- Ga4Se3S2 (space group C2/m): DFT (PBEsol) V/N 19.9 Å³ per atom
- AlPd₈ (space group No. 139), 3 GPa: DFT (PBEsol) V/N 14.2 Å³ per atom
- lithium hexafluorostannate (space group No. 150): r2SCAN meta-GGA V/N 11.3 Å³ per atom
- RhBaTeO₆ (space group No. 149): MACE-MPA-0 (machine-learned potential) V/N 16.0 Å³ per atom
- InYZn (space group P-62m): r2SCAN meta-GGA V/N 22.2 Å³ per atom
- CoMnTi₆ (space group No. 47): PET-MAD-S 1.6 (machine-learned potential) V/N 15.1 Å³ per atom
- GaN₄ (space group No. 12): r2SCAN+D3(BJ) V/N 9.3 Å³ per atom
- ordered Co₂HfSi₁.₅Ge₀.₅ (space group No. 38): DFT (PBEsol) V/N 13.2 Å³ per atom